Calculated properties

HSE06 on r2SCAN geometries gives an O atom (bonded to 2 Ga and 1 Zn; 2.89 Å from the defect) at an O vacancy with one H 2.8 Å away (charge -1; as H on metal; the missing O was bonded to 3 Ga; the metals nearest to the vacant site are Ga at 1.5 Å, Ga at 1.6 Å, Ga at 2.3 Å, Ga at 2.9 Å and Ga at 3.1 Å) in amorphous Ga-Zn oxide (Ga:Zn = 5:1) (remark: such values missed their lab check; a learned potential made the glass; metals trap two of the electrons) a NQCC C_Q for ¹⁷O of 4.89 MHz. HSE06-D3(BJ)//r2SCAN+rVV10 with a ωB97M-V cluster correction predicts that the reaction SnCl4(g) → SnCl3* + Cl* (dissociative adsorption) at the two atoms of one dimer (bare Ge and bare Ge) on otherwise Cl-covered Ge(001)-2×1 (2.56 nm² cell) (remark: r2SCAN+rVV10 missed its lab check on barriers) has an energy barrier measured from the adsorbed state of 0.32 eV, a transition-state energy relative to the separated reactants of -0.51 eV, a barrier for the back reaction out of an intermediate of 1.56 eV and an overall energy barrier (largest rise from any state to a later one) of 0.32 eV. rev-vdW-DF2 with HSE06 band edges predicts that Br replacing S in orthorhombic antimony trisulfide (Wyckoff 4c, CN = 3 (Sb), d_avg = 2.75 Å, μi = μi(elemental phase)) (remark: not checked against measurements) has an E_form (EF at midgap) of -0.26 eV and a q minimizing the formation energy E_f(q) at EF = Eg/2 above the VBM of 1 e. one-shot HSE06 on r2SCAN+rVV10 orbitals and geometries predicts that an unsupported (111) nanosheet comprising 10 cationic layers of orthorhombic Pca21-HfO2 (polar along c, each face carrying 4 H2O per 45 Å² cell, with 1 H⁺ fewer on the positive face and 1 more on the negative face) (remark: not checked against measurements; some molecules are loosely bound and turn easily; sensitive to the arrangement of H) has a ΔIP vs. bare film (bulk VBM reference, mean of both surfaces) of -1.67 eV. ωB97M-V/SMD//B3LYP-D4 with 12 explicit outer waters plus a DLPNO-CCSD(T) correction found without them predicts that [Hf(OH)6]2- + C2H4O3 = [Hf(C2H2O3)(OH)4]2- + 2 H2O (aqueous) (ligand, in any protonation state: glycolate) (remark: not checked against measurements, and ωB97M-V/SMD's mean absolute error on binding constants is 2.5 log units; a structure keeps a stray imaginary mode) has a log Keq at 25 °C of 11.6. PBE0-D3(BJ)//ωB97X-D3(BJ) predicts that the gas-phase ion-pair formation e⁻ + NbF5(PMe3) → NbF5⁻ + PMe3⁺ + e⁻ (remark: not checked against measurements) has a thermodynamic threshold (T = 0 K) of 6.95 eV. r2SCAN meta-GGA gives polar Pca2₁ Hf0.5Zr0.5O2 with cation-site Y and anion-site F fractions of 3.12% and 1.56% respectively (fully relaxed, one Zr16Hf15YO63F SQS, lowest unconstrained polarization switching pathway found for 32 f.u.) (remark: not checked against measurements) an energy barrier to polarisation reversal, ΔEb of 59.1 meV per formula unit. r2SCAN meta-GGA predicts that Pca2₁ HfO2 with an uncompensated oxygen-vacancy concentration of 3.12% of the O sublattice ((001) orientation, -2% equibiaxial strain, Hf32O62 simulation cell, homogeneous switching through the tetragonal (T) phase) (remark: the same calculation in r2SCAN+rVV10 missed its lab check; real films switch at far lower fields) has an intrinsic Ec from the steepest slope of the path (forward) of 19.4 MV/cm and a homogeneous-switching coercive field from the path's steepest slope, backward of 19.4 MV/cm. DD-PBE0 on HSE06 geometries gives a Li–Mn defect pair (Li_i–Mn_Ga) in gallium nitride (charge 0, spin 5/2, about Cs symmetry, nucleus: Mn with 4 N at 1.99 to 2.15 Å and 1 Li at 2.31 Å, part of the defect and with the most spin) (remark: not checked against measurements) an e²Qq/h (⁵⁵Mn) of -42.9 MHz. TASK predicts that (V_O + N) near the interface of amorphous SiO2 with overlying monoclinic HfO2(001) (within monoclinic HfO2, 0.5 Å away from interface no. 2) (remark: one site in one model; shallow levels aren't counted) has a favoured charge state with the Fermi level at the valence band edge of monoclinic HfO2 of 2 e and a stable charge state at EF = E_CBM of monoclinic HfO2 of -1 e. transition-state theory with Eckart tunneling on ωB97M-V//ωB97X-D3(BJ) predicts that the gas-phase protolysis WHCp2(OH) + H2O → WCp2(OH)2 + H2 (remark: this method missed its lab check on rates) has a log10 of the high-pressure-limit rate constant (cm³ molecule⁻¹ s⁻¹) at 100 °C of -39.2, a log10 of the high-pressure-limit rate constant (cm³ molecule⁻¹ s⁻¹) at 200 °C of -33.7, a log10 of the high-pressure-limit rate constant (cm³ molecule⁻¹ s⁻¹) at 300 °C of -30.0 and a log10 of the high-pressure-limit rate constant (cm³ molecule⁻¹ s⁻¹) at 400 °C of -27.4. all-electron r2SCAN ΔSCF on r2SCAN+rVV10 geometries gives an O atom (bonded to H and Si) of gaseous silanol (SiH3(OH)) (free molecule) a XPS chemical shift of O 1s vs. O bonded to 2 H in H2O(g) of -0.90 eV.